{"formula": "TiC", "sg": "Fm-3m, #225", "case": "Os dissolved, rich limits set by the pure elements or spontaneous vacancies, ignoring other compounds", "xc": "PBEsol on r2SCAN geometries", "remark": "not checked against measurements", "equilibrium Ea for interstitial diffusion from the ground-state site, Ti-rich [eV]": 8.39, "equilibrium Ea for interstitial diffusion from the ground-state site, C-rich [eV]": 9.06}
{"formula": "IrSi", "sg": "Pnma, #62", "case": "Ru dissolved, rich limits set by the pure elements or spontaneous vacancies, ignoring other compounds", "xc": "optB86b-vdW on r2SCAN geometries", "remark": "not checked against measurements", "equilibrium Ea for interstitial diffusion from the ground-state site, Ir-rich [eV]": 3.68, "equilibrium Ea for interstitial diffusion from the ground-state site, Si-rich [eV]": 4.97}
{"formula": "ZrSi2", "sg": "Cmcm, #63", "case": "Ru dissolved, rich limits set by the pure elements or spontaneous vacancies, ignoring other compounds", "xc": "PBEsol on r2SCAN geometries", "remark": "not checked against measurements", "equilibrium Ea for interstitial diffusion from the ground-state site, Zr-rich [eV]": 3.49, "equilibrium Ea for interstitial diffusion from the ground-state site, Si-rich [eV]": 3.49}
{"formula": "MoSi2", "sg": "I4/mmm, #139", "case": "Pd dissolved, rich limits set by the pure elements or spontaneous vacancies, ignoring other compounds", "xc": "PBEsol on r2SCAN geometries", "remark": "not checked against measurements; may not be converged with the cell's size; this route is in doubt", "equilibrium Ea for interstitial diffusion from the ground-state site, Mo-rich [eV]": 5.78, "equilibrium Ea for interstitial diffusion from the ground-state site, Si-rich [eV]": 6.82}
{"formula": "RuSi", "sg": "Pm-3m, #221", "case": "Na dissolved, rich limits set by the pure elements or spontaneous vacancies, ignoring other compounds", "xc": "r2SCAN meta-GGA", "remark": "not checked against measurements", "equilibrium Ea for interstitial diffusion from the ground-state site, Ru-rich [eV]": 9.83, "equilibrium Ea for interstitial diffusion from the ground-state site, Si-rich [eV]": 9.56}
{"formula": "TaN", "sg": "P-62m, #189", "case": "Al dissolved, rich limits set by the pure elements or spontaneous vacancies, ignoring other compounds", "xc": "r2SCAN meta-GGA", "remark": "not checked against measurements; may not be converged with the cell's size; this route is in doubt", "equilibrium Ea for interstitial diffusion from the ground-state site, Ta-rich [eV]": 8.73, "equilibrium Ea for interstitial diffusion from the ground-state site, N-rich [eV]": 11.43}
{"formula": "HfC", "sg": "Fm-3m", "case": "dissolved Li, rich limits set by the pure elements or spontaneous vacancies, ignoring other compounds", "xc": "r2SCAN meta-GGA", "remark": "not checked against measurements", "equilibrium Ea for interstitial diffusion from the ground-state site, Hf-rich [eV]": 1.60, "equilibrium Ea for interstitial diffusion from the ground-state site, C-rich [eV]": 1.60}
{"formula": "TiSi", "sg": "Pnma, #62", "case": "Re dissolved, rich limits set by the pure elements or spontaneous vacancies, ignoring other compounds", "xc": "optB86b-vdW on r2SCAN geometries", "remark": "not checked against measurements", "equilibrium Ea for interstitial diffusion from the ground-state site, Ti-rich [eV]": 5.15, "equilibrium Ea for interstitial diffusion from the ground-state site, Si-rich [eV]": 5.74}